P63mc phase of ZnO incorporating 1.2×10²¹ Al atoms per cm³ in place of 2.78% of its Zn atoms, periodic array of neutral dopants, at the undoped r2SCAN lattice, no spin-orbit coupling | LAK on r²SCAN geometries (remark: the same calculation in HSE06 missed its lab check) | Fermi level relative to the valence band maximum: 2.628 eV | upward shift of the absorption onset energy: 1.301 eV | conduction-electron optical mass m_opt: 0.471 m0 | unscreened plasma frequency: 1.86 eV
gaseous Ir(NO), name: nitrosyliridium | CCSD(T)//ωB97X-D3(BJ) (remark: not checked against measurements) | VEA: 1.41 eV | adiabatic electron affinity E_ea: 1.55 eV | E(neutral) − E(anion) at the anion's equilibrium geometry: 1.76 eV
gaseous OtBu, name: tert-butoxyl radical | r²SCAN-D4//ωB97X-D3(BJ) (remark: not checked against measurements) | vertical IP: 9.47 eV | IE_ad (rearranged cation structure): 5.93 eV | VEA: 1.46 eV | E(neutral) − E(anion) at the anion's equilibrium geometry: 1.84 eV
regular network O atom close to the interface of amorphous HfO2 on amorphous In2O3, 0.7 Å into the amorphous HfO2 from interface 2, total charge +1, reaction: O-H → H on another O, sought towards the channel's middle | hybrid DFT (HSE06) (remark: one path at one site in one model; not checked against measurements) | forward activation energy: 0.82 eV | reverse barrier: 1.08 eV | E_FS − E_IS: -0.26 eV
a-InGaO (In:Ga = 3:1), In atom (neighbours O at 2.04, 2.04, 2.06 and 2.20 Å; nearest metal Ga at 3.20 Å; 2.06 Å from the defect) at an O vacancy (charge +1; the missing O was bonded to 3 In and 1 Ga; nearest metals Ga at 1.9 Å, In at 2.1 Å, In at 2.4 Å, In at 2.5 Å and In at 3.7 Å) | HSE06 on r²SCAN geometries (remark: not checked against measurements; a learned potential made the glass; this method's Ga and In couplings were 30 to 70% too small in two measured radicals; the isotropic part lacks core polarization; this form is never the stable one in HSE06) | isotropic hyperfine parameter a for In-115: 471 MHz | ¹¹⁵In hyperfine interaction along the principal axis of weakest coupling: 438 MHz | principal ¹¹⁵In hyperfine coupling constant of intermediate magnitude: 441 MHz | ¹¹⁵In hyperfine coupling tensor principal component (largest in magnitude): 534 MHz
polar orthorhombic (Pca21) ZrO2, (011) film at 0% biaxial strain, single domain, axis 1 the long one and 3 along the polarization as counted from fluorite | DFT (r2SCAN) (remark: not checked against measurements) | elastic tensor component C11: 357 GPa | elastic tensor component C22: 388 GPa | elastic tensor component C33: 381 GPa | elastic tensor component C23: 126 GPa | elastic tensor component C13: 103 GPa | elastic tensor component C12: 137 GPa
reaction Ru(Me-amd)2* → Ru(CH3NC(CH2)NCH3)(Me-amd)* + H* on Ru(10-11), Me-amd: N,N'-dimethylacetamidinate | harmonic transition-state theory on r²SCAN+rVV10//rev-vdW-DF2 (remark: the same calculation in rev-vdW-DF2 missed its lab check on barriers) | log10(k_f/s⁻¹) at 200 °C: 11.9 | log10(k_f/s⁻¹) at 300 °C: 12.1 | log10(k_f/s⁻¹) at 400 °C: 12.2 | log10 of the reverse rate constant in s⁻¹ at 300 °C, per site at unit coverages: 6.2
amorphous SiO2 with a surface OH density of 4.1 nm⁻², band of the Si-O stretch of OH bonded to Hf and Si (mixed with the motion of the slab's own bonds; one mode per cell) at the reacting site before the step O-H* + (O)2HfCl2* → (O)3HfCl* + HCl (earlier: HfCl4 binds at O-H and loses Cl as HCl, then the grafted group loses Cl as HCl to another O-H), 1.5 nm² cell | r²SCAN+rVV10 (remark: one small patch, and a learned potential made the glass) | average length of the stretching bonds: 1.682 angstrom | Cartesian interatomic force constant along the bond: 17.6 eV/Å² | portion of the band attributable to the stated motion: 67 %
the gas-phase reaction SnH3(NiPr2) → SnH4 + iPrN=CMe2 | ωB97M(2)//PBE0-D3(BJ) (remark: not checked against measurements) | single-step barrier height in enthalpy at 298 K: 243.1 kJ mol⁻¹
CH4 adsorption on Si(100)-2×1 with a single Cl on each atom of every dimer, coverage 0.85 per nm², intact | r²SCAN+rVV10 (remark: not checked against measurements) | binding energy to the surface (negative if bound): -0.11 eV
bare Co(0001), reaction Ru(tmm)(CO)3 → C7H5O3Ru* + H* (by C-H scission; Ru(tmm)(CO)3 = tricarbonyl(trimethylenemethane)ruthenium) at a full inhibitor layer of acetic acid (bound by AcOH → C2H3O2* + ½ H2; 6.8 per nm²), less one molecule per cell,, 1.47 nm² cell | rev-vdW-DF2//r²SCAN+rVV10 (remark: not checked against measurements; the inhibitors move aside, over an unknown barrier) | reaction energy from the separated reactants to the adsorbed products: 0.74 eV
SiH3⁻ formation from GeH3(SiH3) by gas-phase DEA with loss of neutral GeH3 | r²SCAN-D4//ωB97X-D3(BJ) (remark: not checked against measurements) | thermochemical threshold at 0 K: 1.66 eV
Br/Ir(111) with 3.9 Br atoms nm⁻² adsorbed on the originally clean surface, 0.76 nm² cell | r²SCAN+rVV10 | number of back bonds broken in the simulation cell: 0.0
N at the coincidence interface of Rh(111) with Si-terminated 3C-SiC(111), one solute atom per 0.75 nm², matched at 4:3 surface cells, rotated by 30°, SiC strained by 0.7% and 0.7% | DFT (PBEsol) (remark: the same calculation in r2SCAN missed its lab check; an idealized interface, with no sites tried inside the SiC; the conductor would break within itself first) | Rice-Wang strengthening energy per solute atom (positive = strengthening, negative = embrittling), solute remaining on the Rh surface: -1.38 eV
gaseous c-C4F8O, name: octafluorotetrahydrofuran | PBE0-D3(BJ)//ωB97X-D3(BJ) (remark: not checked against measurements) | adiabatic electron affinity (anion strongly elongated): 0.19 eV | anion vertical detachment energy (anion greatly stretched): 3.18 eV
formation of CH* and adsorbed atomic carbon from CHC* on silicon-terminated IrSi(011) in the b < a < c cell setting | harmonic transition-state theory on rev-vdW-DF2 (remark: this method missed its lab check on barriers; the barrier may be too low, as DFT didn't follow the whole path) | log10(k_f/s⁻¹) at 200 °C: -12.4 | log10(k_f/s⁻¹) at 300 °C: -7.9 | log10(k_f/s⁻¹) at 400 °C: -4.7 | log10 of the reverse rate constant in s⁻¹ at 300 °C, per site at unit coverages: 5.0
isolated slab with 2 metal-atom layers built from bulk P42/nmc Hf0.5Zr0.5O2 in the (101) orientation, indexed on a 3.6 × 3.6 × 5.2 Å cell, Hf and Zr in alternate planes, with 4 × (O replaced by 2 F) on each face per 45 Å² cell | r²SCAN+rVV10 (remark: not checked against measurements; the film left that phase as it relaxed, and what it became depends on the search; the phase may yet survive in DFT) | mean bond length in cation plane 1 from each surface, averaged over both sides: 2.083 angstrom
gaseous Ir(MeCp)(CO)2, name: dicarbonyl(methylcyclopentadienyl)iridium | ωB97X-D3(BJ) | net atomic charge of iridium in the Hirshfeld scheme: 0.04 e | Hirshfeld partial charge of the methylcyclopentadienyl (MeCp) ligand: 0.06 e | charge per CO ligand (Hirshfeld): -0.05 e
formation of OH* and Cl* from HCl* and O* on the Ni-terminated (100) facet of delta-Ni2Si (axis convention b < a < c) | optB88-vdW//rev-vdW-DF2 (remark: not checked against measurements) | ΔE_r (each adsorbed species calculated separately): -1.16 eV
wurtzite AlN co-doped with Zn (8.33% of cation sites) and Zr (8.33% of cation sites), (0001) film at -1% biaxial strain, one quasi-random Al40Zn4Zr4N48 cell | r²SCAN+rVV10 | average Born effective charge of N perpendicular to the c axis: -2.62 e | mean Z*_zz of N (z ∥ c): -2.80 e
Sn on Se's site in free-standing monolayer 2H-MoSe2 | hybrid DFT (HSE06) (remark: such sites, shapes and spins missed their lab check) | overall spin moment when the charge is -1: 1 Bohr magnetons | nearest-neighbour Sn–Mo distance in charge state -1: 2.89 angstrom | net atomic charge of Sn from Bader analysis, charge state -1: 0.33 e | overall spin moment when the charge is -2: 0.0 Bohr magnetons | nearest-neighbour Sn–Mo distance in charge state -2: 2.85 angstrom | net atomic charge of Sn from Bader analysis, charge state -2: 0.21 e
gaseous Mo(PhMe)2, 10 Pa in 100 Pa of N2 | unimolecular rate theory on ωB97M(2)//PBE0-D3(BJ) (remark: the same calculation in ωB97M-V missed its lab check on main-group rates) | log10 of an upper bound on the total one-step unimolecular decomposition rate in s⁻¹ at 100 °C: -33.4 | log10 of an upper bound on the total one-step unimolecular decomposition rate in s⁻¹ at 200 °C: -22.0 | log10 of an upper bound on the total one-step unimolecular decomposition rate in s⁻¹ at 300 °C: -14.6 | log10 of an upper bound on the total one-step unimolecular decomposition rate in s⁻¹ at 400 °C: -9.4 | temperature at which the maximum estimate of the total one-step unimolecular dissociation rate reaches 0.01 s⁻¹: 625 °C
TiSi2 (Fddd), C54 structure, axes b < a < c, in shear on (011) along [01-1], other stresses relaxed | RPBE | true shear stress at a shear strain of 1.4%: 1.77 GPa | true shear stress at a shear strain of 3.5%: 4.34 GPa | true shear stress at a shear strain of 7%: 8.27 GPa | true shear stress at a shear strain of 10.5%: 12.0 GPa | true shear stress at a shear strain of 14%: 15.4 GPa | true shear stress at a shear strain of 17.5%: 17.7 GPa
non-crystalline In–Ga–Zn oxide with [In]:[Ga]:[Zn] = 1:3:2, O atom (bonded to 1 In, 1 Ga and 1 Zn; 3.97 Å from the defect) at interstitial H (charge -1; as a hydroxyl; nearest metals Ga at 2.5 Å, Zn at 2.5 Å, Ga at 2.6 Å, In at 3.0 Å and Zn at 3.4 Å) | DFT (r2SCAN) (remark: not checked against measurements; a learned potential made the glass; metals trap two of the electrons, and in HSE06 such forms are almost never as stable as charge +1; without the cell's charged background, about 0.2 eV higher per unit of positive charge; with the core hole its sign may differ) | initial-state contribution to the O 1s binding energy shift from the average over O atoms in the defect-free film: -0.15 eV | ΔE_B(O 1s, initial state) with respect to the same site in the defect-free cell: -0.04 eV